Task: estimate the PET-OMat-S (machine-learned potential) result for MgPd5 [Cmmm] (at 3 GPa) (remark: without LO-TO splitting).
Answer: top zone-centre optical mode 260 cm-1